At the r2SCAN level, the (100) surface of Pd2P2O7 [C2/c] (ending in half a plane of Pd over O) shows an outer atoms move out from slab middle (Pd) of -0.67 Å. According to r2SCAN, an Y3Pd20P6(110) slab [Fm-3m, No. 225] (outermost layer Pd, subsurface Pd2P2, 4 Pd and Y3Pd6P2) has an outer atoms move out from slab middle (Pd) of -0.20 Å. At the r2SCAN level, a tin(IV) pyrophosphate(001) slab [P-1, No. 2] (outermost layer O, subsurface PO) shows an outer atoms move out from slab middle (O) of -0.62 Å. At the r²SCAN+rVV10 level, the (122) surface of C6H4AgN5 [P-1] (ending in AgCN5H3 over C5H) shows an outer atoms move out from slab middle (C) of 0.06 Å, an outer atoms move out from slab middle (H) of 0.13 Å and an outer atoms move out from slab middle (Ag) of -0.46 Å. At the r2SCAN level, the (110) surface of Sm [Fm-3m] (ending in half a plane of Sm over Sm) shows an outer atoms move out from slab middle (Sm) of -0.36 Å. According to r2SCAN, a Nd2Ni2In(100) slab [P4/mbm, No. 127] (outermost layer half a plane of In, subsurface Ni) has an outer atoms move out from slab middle (In) of -0.22 Å. According to r2SCAN, the (110) surface of cubic BaZrO3 [Pm-3m] (ending in half a plane of O over BaZrO) has an outer atoms move out from slab middle (O) of -0.44 Å. According to r2SCAN, the (20-1) surface of K2PaF7 [C2/c] (ending in half a plane of F over F) has an outer atoms move out from slab middle (F) of 0.28 Å. At the r2SCAN level, a chalcopyrite silver aluminium sulfide(102) slab (outermost layer S, subsurface Ag2Al2S2) shows an outer atoms move out from slab middle (S) of 0.35 Å. At the r²SCAN+rVV10 level, a GeAs2Te4(10-110) slab [R-3m, No. 166] (outermost layer Te, subsurface As) shows an outer atoms move out from slab middle (Te) of -0.07 Å. At the r2SCAN level, a TaNiB2(100) slab [Pnma, No. 62] (outermost layer half a plane of Ni, subsurface Ta) shows an outer atoms move out from slab middle (Ni) of -0.05 Å. At the r²SCAN+rVV10 level, a Cu2ZnSnTe2Se2(001) slab [C2, No. 5] (outermost layer half a plane of Zn, subsurface Te) shows an outer atoms move out from slab middle (Zn) of -1.76 Å. At the r2SCAN level, the (210) surface of KPO2F2 [Pnma] (ending in F over OF) shows an outer atoms move out from slab middle (F) of 0.67 Å. At the r²SCAN+rVV10 level, a Rb6HgSe4(11-20) slab [P63mc, No. 186] (outermost layer Rb, subsurface RbSe) shows an outer atoms move out from slab middle (Rb) of -0.05 Å. At the r2SCAN level, the (110) surface of Ca5Ga3 [I4/mcm] (ending in half a plane of Ca2Ga2 over 2 Ca) shows an outer atoms move out from slab middle (Ca) of 0.03 Å and an outer atoms move out from slab middle (Ga) of -0.45 Å. At the r2SCAN level, a BaPdF4(112) slab [I4/mcm, No. 140] (outermost layer F, subsurface 2 F) shows an outer atoms move out from slab middle (F) of -0.18 Å.